Calculated properties

Q: What does HSE06 give for the $\mathrm{V_{Mg}}$–$\mathrm{H_{i}}$ pair in periclase (MgO)?
A: The E$_b$ ($\mathrm{V_{Mg}}^{0}$ + $\mathrm{H_{i}}^{1+}$ ⇌ ($\mathrm{V_{Mg}}$–$\mathrm{H_{i}}$)$^{1+}$, > 0 is attractive) is 1.91 eV, the E$_b$ ($\mathrm{V_{Mg}}^{1-}$ + $\mathrm{H_{i}}^{1+}$ ⇌ ($\mathrm{V_{Mg}}$–$\mathrm{H_{i}}$)$^{0}$, > 0 is attractive) is 2.43 eV, the E$_b$ ($\mathrm{V_{Mg}}^{2-}$ + $\mathrm{H_{i}}^{1+}$ ⇌ ($\mathrm{V_{Mg}}$–$\mathrm{H_{i}}$)$^{1-}$, > 0 is attractive) is 2.77 eV and the E$_b$ ($\mathrm{V_{Mg}}^{2-}$ + $\mathrm{H_{i}}^{1-}$ ⇌ ($\mathrm{V_{Mg}}$–$\mathrm{H_{i}}$)$^{3-}$, > 0 is attractive) is -0.55 eV.

Task: estimate the r²SCAN result for O1 Sc4 Zr1(001) (C2/c) (top layer half a plane of Zr, then Sc).
Answer: γ$_{surf}$ 1.51 J m-2